Calculated properties

rev-vdW-DF2//r2SCAN+rVV10 run on H-terminated 4H-SiC(0001) (one H per surface Si atom), etch step (*C)3Si• + CH2F2(g) → (*C)3SiF + CH2F(g) (the dangling bond taking F from CH2F2), 0.98 nm² supercell (remark: not checked against measurements; on the hexagonally stacked one of this polytype's two terraces) finished: energy of adsorption before reaction (negative = favourable) = -0.14 eV, relative energy of the separated products (separated reactants = 0) = -1.24 eV, reaction energy from separated reactants to adsorbed products = -1.38 eV, desorption energy of the gas-phase product = 0.15 eV
r2SCAN+rVV10 run on clean β-Si3N4(0001) surface, etch step *Si + *NH2 + HBr(g) → *Si-Br + NH3(g) (HBr turning NH2 into NH3; once the site has reacted with 2 HBr), 1.50 nm² supercell (remark: not checked against measurements; the surface is metastable, as it has a lower form) finished: energy of adsorption before reaction (negative = favourable) = -0.86 eV, reaction energy from separated reactants to adsorbed products = -2.17 eV
r2SCAN+rVV10 run on α-cristobalite SiO2(101) surface with 4.9 single silanol groups/nm², reaction Al-O-H* + SiMe3(NMe2) → Al-O-SiMe3* + HNMe2 (next cycle's ligand exchange; following O-H* + AlMe3 → O-AlMe2* + CH4 and then O-AlMe2* + H2O → O-AlMe(OH)* + CH4 and then O-AlMe(OH)* + H2O → O-Al(OH)2* + CH4; the grafted Al is bonded to one O and one OH of the surface), 1.63 nm² surface cell (remark: not checked against measurements; includes a rearrangement of the surface; the starting surface has a lower form) finished: pre-reaction adsorption energy (negative = energetically favorable) = -1.27 eV
r2SCAN+rVV10 run on hydroxylated m-ZrO2(-111) with 4.5 bridging OH per nm², reaction O-H* + Zr(OtBu)4 → O-Zr(OtBu)3* + tBuOH (first ligand exchange), 1.33 nm² surface cell (remark: not checked against measurements; includes a rearrangement of the surface) finished: pre-reaction adsorption energy (negative = energetically favorable) = -2.83 eV
HSE06-D3(BJ)//r2SCAN+rVV10 run on diamond(111), with one H on each top C atom, etch step (*C)3CH + CF3(g) → (*C)3C• + CHF3(g) (CF3• taking H), 0.88 nm² cell (remark: not checked against measurements) finished: energy of adsorption before reaction (negative = favourable) = -0.15 eV, relative energy of the separated products (separated reactants = 0) = -0.24 eV, reaction energy from separated reactants to adsorbed products = -0.50 eV, desorption energy of the gas-phase product = 0.26 eV
rev-vdW-DF2//r2SCAN+rVV10 run on amorphous Al2O3 with 7.2 F per nm², ligand transfer F* + AlCl3 → Cl* + AlFCl2, which hands Cl to a top Al atom (originally bonded to 2 O and 2 F), 1.11 nm² cell (remark: not checked against measurements; one patch of a glass that a learned potential made; the surface is metastable, as it has a lower form) finished: adsorption energy of the reactant in the initial state, negative when bound = -1.70 eV, ΔEr from isolated reactants to desorbed products = 0.00 eV, reaction energy from the separated reactants to the adsorbed products, before desorption = -1.53 eV, desorption energy (E_des) of the gas-phase product = 1.53 eV
r2SCAN+rVV10 run on dimerized Si0.5Ge0.5(100)-(2×1) with all dimer atoms singly capped by chlorine, etch step (*Ge)2SiCl2 + Cl2(g) → (*Ge)SiCl3 + *GeCl (Cl2 breaking the Si-Ge back bond; once the site has reacted with 1 Cl2), reacting Si: initial d(Si-Cl) = 2.03, 2.09 Å, d(Si-Ge) = 2.37, 2.43 Å, 2.43 Å bond broken, 1.22 nm² supercell (remark: not checked against measurements; includes the strain of a crowded layer; one random arrangement of the alloy) finished: energy of adsorption before reaction (negative = favourable) = -0.24 eV, product energy minus the sum of the isolated reactant energies = -2.32 eV, ΔE_rxn (separated reactants → product, best site found) = -2.63 eV
rev-vdW-DF2//r2SCAN+rVV10 run on H-covered Si(111) with one adatom bound to each topmost Si, etch step (*Si)3Si• + IF5(g) → (*Si)3SiF + IF4(g) (the dangling bond taking F from IF5), 1.15 nm² supercell (remark: not checked against measurements) finished: energy of adsorption before reaction (negative = favourable) = -0.55 eV, relative energy of the separated products (separated reactants = 0) = -1.92 eV
rev-vdW-DF2//r2SCAN+rVV10 run on Ge(100)-(2×1):Cl with one Cl on each dimer atom, etch step (*Ge)GeCl3 + Br(g) → *Ge• + GeBrCl3(g) (Br• breaking the last Ge-Ge back bond; once the site has reacted with 2 Cl2), surface unit cell of 1.28 nm² (remark: not checked against measurements; includes the strain of a crowded layer; without the halogen atom's spin-orbit coupling) finished: adsorption energy of the reactant in the initial state, negative when bound = -0.36 eV, ΔEr from isolated reactants to desorbed products = -2.66 eV, reaction energy from the separated reactants to the adsorbed products, before desorption = -2.98 eV
RPBE//r2SCAN+rVV10 run on OH/H2O-terminated GaN(0001) in a 3:1 ratio over all outermost Ga atoms, reaction O-H* + TiCl4 → O-TiCl3* + HCl (first ligand exchange), surface cell area 1.05 nm² (remark: not checked against measurements; other bonds change too; the polar slab has an unscreened field) finished: ΔE_ads before reaction (negative if bound) = 0.12 eV, reaction energy after desorption of the gaseous product, relative to the separated reactants = 0.22 eV, reaction energy from separated reactants to adsorbed products, before desorption = 0.08 eV, E_des of the gaseous product = 0.14 eV
RPBE//r2SCAN+rVV10 run on hydroxylated monoclinic HfO2(-111), with 2.3 terminal OH and 2.3 bridging OH per nm², reaction O-GaMe2* + H2O → O-GaMe(OH)* + CH4 (co-reactant's ligand exchange; following O-H* + GaMe3 → O-GaMe2* + CH4; the grafted Ga is bonded to one O and one OH of the surface), 1.31 nm² cell (remark: not checked against measurements) finished: pre-reaction adsorption energy (negative = energetically favorable) = -0.73 eV, ΔE from infinitely separated reactants to infinitely separated products = -1.56 eV, reaction energy from isolated reactants to adsorbed products (before desorption) = -1.34 eV, desorption energy E_des of the gaseous product = -0.22 eV
r2SCAN+rVV10 run on clean (2×2)-reconstructed GaAs(111)B surface, reaction AsH2C(CH3)3(g) → AsHC(CH3)3* + H* (dissociative adsorption) at two atoms of one trimer (bare As and bare As), surface cell area 1.66 nm² (remark: not checked against measurements) finished: ΔE_ads before reaction (negative if bound) = -0.41 eV, reaction energy with the separated reactants as the zero of energy, to the product = -0.44 eV
r2SCAN+rVV10 run on CuCl(110) slab, ligand transfer Cl* + Si(CH3)3(NMe2) → NMe2* + SiCl(CH3)3, which hands NMe2 to a top Cu atom (originally bonded to 3 Cl), surface unit cell of 1.60 nm² (remark: not checked against measurements; the whole slab distorted, so it may not be the real surface) finished: adsorption energy of the reactant in the initial state, negative when bound = -0.99 eV, reaction energy from the separated reactants to the adsorbed products, before desorption = 0.28 eV, net reaction energy including product desorption, relative to the separated reactants, for the lowest-energy surface form found = 0.16 eV
RPBE//r2SCAN+rVV10 run on clean (11-20) face of InN, reaction C3H8(g) → CH(CH3)2* + H* (dissociative adsorption; CH(CH3)2 goes to the In atom and H to the N atom) at two bonded surface atoms (bare In and bare N), surface cell area 1.40 nm² (remark: not checked against measurements) finished: ΔE_ads before reaction (negative if bound) = 0.25 eV, reaction energy ΔE, separated reactants → product, at the most favorable site found = -0.29 eV
r2SCAN+rVV10 run on hydroxylated rutile SnO2(110) with 4.7 on-top OH and 4.7 bridging OH per square nanometre, reaction O-H* + InMe2(dmp) → O-InMe(dmp)* + CH4 (first ligand exchange; dmp = 3-dimethylaminopropyl), surface cell area 1.29 nm² (remark: not checked against measurements; sensitive to the slab's thickness) finished: ΔE_ads before reaction (negative if bound) = -0.69 eV
r2SCAN+rVV10 run on clean (2×2)-reconstructed InAs(111)B surface, reaction Sb(CH3)3(g) → Sb(CH3)2* + CH3* (dissociative adsorption) at two atoms of one trimer (bare As and bare As), surface cell area 1.92 nm² (remark: not checked against measurements) finished: ΔE_ads before reaction (negative if bound) = -0.58 eV, reaction energy ΔE, separated reactants → product, at the most favorable site found = -0.73 eV
HSE06-D3(BJ)//r2SCAN+rVV10 run on LiF(100) slab, ligand transfer F* + GaCl3 → Cl* + GaFCl2, which hands Cl to a top Li atom (originally bonded to 5 F), surface unit cell of 1.18 nm² (remark: not checked against measurements) finished: adsorption energy of the reactant in the initial state, negative when bound = -1.54 eV, net reaction energy including product desorption, relative to the separated reactants, for the lowest-energy surface form found = 0.52 eV
rev-vdW-DF2//r2SCAN+rVV10 run on five-coordinate site of ScF3(100), ligand transfer F* + AlCl2(CH3) → Cl* + AlFCl(CH3), which hands Cl to a top Sc atom (originally bonded to 5 F), surface unit cell of 1.62 nm² (remark: not checked against measurements) finished: adsorption energy of the reactant in the initial state, negative when bound = -2.47 eV, ΔEr from isolated reactants to desorbed products = -0.13 eV
HSE06-D3(BJ)//r2SCAN+rVV10 run on MgF2(110) slab, ligand transfer F* + GeCl4 → Cl* + GeFCl3, which hands Cl to a top Mg atom (originally bonded to 5 F), surface unit cell of 1.58 nm² (remark: not checked against measurements) finished: adsorption energy of the reactant in the initial state, negative when bound = -0.84 eV
rev-vdW-DF2//r2SCAN+rVV10 run on Ta-terminated θ-TaN(0001) surface, free of adsorbates, etch step CH3F(g) → CH3 (on 3 Ta) + F (on 3 Ta) (CH3F breaking its C-F bond), surface unit cell of 0.89 nm² (remark: not checked against measurements; its electronic state is in doubt; the surface is metastable, as it has a lower form) finished: adsorption energy of the reactant in the initial state, negative when bound = -0.38 eV, reaction energy with the separated reactants as the zero of energy = -4.24 eV
rev-vdW-DF2//r2SCAN+rVV10 run on TiN(111) surface with every next-layer N site occupied by NH, reaction N-Ti(C5H5)(NMe2)2* + NH3 → N-Ti(C5H5)(NH2)(NMe2)* + HNMe2 (co-reactant's ligand exchange; following N-H* + TiCp(NMe2)3 → N-Ti(C5H5)(NMe2)2* + HNMe2; the grafted Ti is bonded to one N of the surface), surface cell area 0.93 nm² (remark: not checked against measurements) finished: ΔE_ads before reaction (negative if bound) = -0.45 eV, reaction energy after desorption of the gaseous product, relative to the separated reactants = 0.07 eV, overall reaction energy at the best site found, separated reactants to separated products = -0.49 eV, reaction energy from separated reactants to adsorbed products, before desorption = -0.29 eV, E_des of the gaseous product = 0.37 eV
RPBE//r2SCAN+rVV10 run on 6-fold site of α-AlF3(01-12), ligand transfer F* + TiCl4 → Cl* + TiFCl3, which hands Cl to a top Al atom (originally bonded to 6 F; already with 2 Cl in place of as many F), surface unit cell of 1.92 nm² (remark: not checked against measurements) finished: adsorption energy of the reactant in the initial state, negative when bound = 0.12 eV
ωB97M-V//r2SCAN+rVV10 run on WO3(001) (monoclinic phase, bare surface), etch step CF4(g) → CF3 (on 1 O) + F (on 1 W) (CF4 breaking its C-F bond), surface unit cell of 1.08 nm² (remark: not checked against measurements) finished: adsorption energy of the reactant in the initial state, negative when bound = -0.37 eV, reaction energy with the separated reactants as the zero of energy = -0.47 eV